Calculations on the splitting of the Si–Cl bond in SiH(SiH3)2–Cl (a cluster mimicking Si after halogen-based etching) on reaction with HF under aqueous conditions (3 extra explicit H2O, [etchant] = 1 M, associative pathway) with ωB97M-V/SMD//B3LYP-D4 (remark: this method missed its lab check) yield a Gibbs energy barrier at 25 °C (largest rise from the reactants or any minimum reached first) of 32.6 kJ/mol, a log10 of the Eyring rate per bond in s⁻¹ (25 °C, 1 mol/L of etchant) of 7.1 and a log10 of the second-order Eyring rate constant per bond in L mol⁻¹ s⁻¹ (25 °C, dilute limit) of 7.1.